Computed values

the reaction Mo(NH2)(HF)F5* → Mo(NH2)F5* + HF* on Mo/N-terminated β-Mo2N(001) was studied in optB88-vdW//rev-vdW-DF2 (remark: the same calculation in rev-vdW-DF2 missed its lab check), where its intrinsic activation energy of the surface step, from the adsorbed reactant equals 0.14 eV.
the reaction Al(C2H5)(dmap)* → Al(dmap)* + C2H5* on Al/Ni-terminated NiAl(110) (dmap: 1-dimethylamino-2-propoxide) was studied in optB88-vdW//rev-vdW-DF2 (remark: the same calculation in rev-vdW-DF2 missed its lab check), where its intrinsic activation energy of the surface step, from the adsorbed reactant equals 1.05 eV.
the reaction CO* → C* + O* on Si-terminated NiSi₂(111) was studied in optB88-vdW//rev-vdW-DF2 (remark: the same calculation in rev-vdW-DF2 missed its lab check), where its intrinsic activation energy of the surface step, from the adsorbed reactant equals 1.42 eV and its transition-state energy relative to the gas-phase reactant equals 1.16 eV.
Within r2SCAN+rVV10//rev-vdW-DF2, CH₃C(C)OH(a) → CH₂C(C)OH(a) + H(a) on the Cu(111) facet (remark: the same calculation in rev-vdW-DF2 missed its lab check) is found to have an intrinsic activation energy of the surface step, from the adsorbed reactant of 1.64 eV.
Within rev-vdW-DF2, the reaction Ir(MeCp)(cod)* → Ir(cyclo[C(CH2)CHCHCHCH])(cod)* + H* on Ir(111) precovered with 0.6 (MeCp) per nm² (1.61 nm² cell, cod: 1,5-cyclooctadiene) (remark: this method missed its lab check on clean surfaces' barriers) is found to have an intrinsic activation energy of the surface step, from the adsorbed reactant of 0.73 eV.
the reaction Al(CH3)3* → Al(CH3)2* + CH3* on Al-terminated RuAl(100) precovered with 2.5 acac per nm² (1.61 nm² cell, acac: acetylacetonate) was studied in rev-vdW-DF2 (remark: this method missed its lab check on clean surfaces' barriers), where its intrinsic activation energy of the surface step, from the adsorbed reactant equals 1.48 eV and its transition-state energy relative to the gas-phase reactant equals 0.00 eV.
Within r2SCAN+rVV10//rev-vdW-DF2, N₂* → 2 N* on Co/Si-terminated CoSi₂(110) (remark: the same calculation in rev-vdW-DF2 missed its lab check; a much lower path may exist) is found to have an intrinsic activation energy of the surface step, from the adsorbed reactant of 1.90 eV and a transition-state energy relative to the gas-phase reactant of 1.19 eV.
the reaction Pt(CH3)(cod)* → Pt(CH3)* + cod* on Si-terminated PtSi(011) (axes b < a < c) (cod: 1,5-cyclooctadiene) was studied in RPBE//rev-vdW-DF2 (remark: a much lower path may exist; DFT didn't follow the whole path), where its intrinsic activation energy of the surface step, from the adsorbed reactant equals 1.42 eV.
CH₂N(ads) → HCN(ads) + H(ads) on Si-terminated Mo₃Si(110) was studied in rev-vdW-DF2 (remark: this method missed its lab check), where its intrinsic activation energy of the surface step, from the adsorbed reactant equals 1.15 eV.
the reaction BH2OH* → BHOH* + H* on Ru(0001) was studied in rev-vdW-DF2 (remark: this method missed its lab check), where its intrinsic activation energy of the surface step, from the adsorbed reactant equals 0.05 eV and its transition-state energy relative to the gas-phase reactant equals -2.07 eV.
Within rev-vdW-DF2, CH₂C(CH₂)NH₂(ads) → CH₂C(CH₂)NH(ads) + H(ads) on Al-terminated θ-phase CuAl₂(001) (remark: this method missed its lab check) is found to have an intrinsic activation energy of the surface step, from the adsorbed reactant of 0.99 eV.
Within RPBE//rev-vdW-DF2, SiHI₂(a) → SiHI(a) + I(a) on the Si-terminated (111) face of TiSi₂, Strukturbericht C54 is found to have an intrinsic activation energy of the surface step, from the adsorbed reactant of 0.04 eV.
Within rev-vdW-DF2, CH₃CH₂CHC(a) → CH₃CHCHC(a) + H(a) on the Rh(211) facet (remark: this method missed its lab check) is found to have an intrinsic activation energy of the surface step, from the adsorbed reactant of 0.16 eV.
Within RPBE//rev-vdW-DF2, BHOH(a) → BH(a) + OH(a) on the molybdenum (110) surface is found to have an intrinsic activation energy of the surface step, from the adsorbed reactant of 1.19 eV.
Within rev-vdW-DF2, dissociation of adsorbed HCHO into CH₂* and O* on Si-terminated t-MoSi₂(112) (tetragonal) (remark: this method missed its lab check; the surface itself rearranges) is found to have an intrinsic activation energy of the surface step, from the adsorbed reactant of 0.86 eV and a transition-state energy relative to the gas-phase reactant of -0.93 eV.
Within optB88-vdW//rev-vdW-DF2, the reaction CH3I* → CH3* + I* on Ru/Si-terminated CsCl-type RuSi(110) (remark: the same calculation in rev-vdW-DF2 missed its lab check) is found to have an intrinsic activation energy of the surface step, from the adsorbed reactant of 0.87 eV and a transition-state energy relative to the gas-phase reactant of 0.03 eV.